When gaseous Sb(OEt)3 (name: triethoxoantimony) is calculated with ωB97X-D3(BJ), the energy of zero-point vibrations is 5.776 eV.

We ran DFT-PBEsol on Sr-doped, O-deficient anatase TiO2 (1 Sr_Ti + 1 V_O in 8 f.u.) (lowest-energy config. found, stress σ = 0, s.g. P1, ideal anatase axes a ≤ b) (remark: the same calculation in r2SCAN+rVV10 missed its lab check; the anatase cell is probably only metastable; the anatase cell is partly reconstructed) and found that its soft-mode frequency along the a axis is 205 1/cm, its soft-mode wavenumber along b is 214 1/cm, its soft-mode frequency (E ∥ c) is 297 1/cm, its relative contribution of the soft mode to the lattice dielectric constant along a is 0.12, its soft-mode share of the b-axis lattice permittivity is 0.17 and its fraction of the c-axis ionic permittivity due to the soft mode is 0.09.

When a Ga-site vacancy in beta-Ga2O3 (at the Ga site with 4 O neighbors (average distance 1.84 Å), spin moment 1 μB in the 0 charge state and 2 μB in the -1 charge state, with the 0 charge state in a metastable structure) is calculated with DD-r²SCAN (remark: one charge is never the lowest (negative U); may be a broken-symmetry spin state; such values missed their lab check), the vertical emission energy for radiative electron capture at charge state 0 is 2.06 eV and the vertical photoionisation energy for electron release from charge state -1 is 4.91 eV.

We ran RPBE//r²SCAN+rVV10 on the etch step HBr(g) → Br (on 3 Ta) + H (on 3 Ta) (HBr breaking its H-Br bond) on bare θ-TaN(0001), ending in Ta (0.89 nm² cell) (remark: not checked against measurements; its electronic state is in doubt; the surface is metastable, as it has a lower form) and found that its reaction energy with the separated reactants as the zero of energy is -3.24 eV.

We ran HSE06 on r²SCAN geometries on an O atom (bonded to 4 In; 2.75 Å from the defect) at an O vacancy (charge +2; the missing O was bonded to 4 In; nearest metals In at 2.4 Å, In at 2.5 Å, In at 2.6 Å, In at 3.1 Å and In at 3.2 Å) in In-Ga-O in the amorphous phase (In:Ga at. ratio 3:1) (remark: such values missed their lab check; a learned potential made the glass; includes a lasting rearrangement of the glass) and found that its C_Q(¹⁷O) is 3.58 MHz.

When the (11-20)-plane 180° domain wall of wz-Al0.833Y0.167N (armchair inversion domain boundary, single random configuration of 240 sites) is calculated with r²SCAN+rVV10 (remark: not checked against measurements), the domain wall energy density is 247 mJ/m² and the mean Eb for domain wall motion by one step, wall kept flat is 243 mJ/m².

When ZnO is calculated with DFT-PBEsol, the interatomic separation r(O-Zn) for the 4 Zn atoms closest to O is 1.97 angstrom and the radial force constant kr between O and each of its 4 nearest Zn neighbours is 5.6 eV/Å².

When an O atom (bonded to 1 In, 1 Ga and 1 Zn; 3.60 Å from the defect) at an O vacancy holding two H (charge +2; as one H on metal and a hydroxyl; the missing O was bonded to 1 In and 2 Ga; nearest metals Ga at 1.6 Å, Ga at 2.0 Å, In at 2.6 Å, Ga at 3.2 Å and Ga at 3.3 Å) in amorphous In-Ga-Zn oxide (In:Ga:Zn = 1:4:1) is calculated with HSE06 on r²SCAN geometries (remark: such values missed their lab check; a learned potential made the glass), the C_Q(¹⁷O) is 5.20 MHz.

When a single Ru adatom on W(110) with Sb in a quarter of its top layer is calculated with transition-state theory on PBEsol with r²SCAN+rVV10's prefactor (remark: not checked against measurements; the adatom is metastable, as it's lower once it enters or rearranges the surface; the adatom is partly embedded, or the surface buckles under it; the added element's arrangement is assumed), the adatom hop rate per path along the easy diffusion direction at 25 °C is 3.9e-10 s⁻¹, the adatom hop rate per path along the easy diffusion direction at 100 °C is 9.2e-06 s⁻¹, the adatom hop rate per path along the easy diffusion direction at 250 °C is 0.88 s⁻¹ and the adatom hop rate per path along the easy diffusion direction at 400 °C is 510 s⁻¹.

We ran PBE0-D3(BJ)//ωB97X-D3(BJ) on the gas-phase ion-pair formation e⁻ + OsMe3 → OsMe2⁺ + CH3⁻ + e⁻ (remark: not checked against measurements) and found that its reaction threshold energy from thermochemistry at 0 K is 10.15 eV.

When Ge on N's site in wurtzite AlN [P63mc] (charge +1, spin 1, about Cs symmetry, nucleus: Al with 4 N at 1.86 to 1.93 Å, 4.71 Å from the atom with the most spin, mean of 2 alike) is calculated with r²SCAN on HSE06 geometries (remark: the sign means little, as η is near 1), the e²qQ/h of ²⁷Al is -5.63 MHz.

We ran RPBE at r²SCAN's lattice on an interstitial Li atom adjacent to an interstitial O atom in Si (charge +1, Cs symmetry, local vibrational mode: the highest of 4) and found that its harmonic frequency calculated in the 64-atom host supercell with one k-point is 1015 1/cm.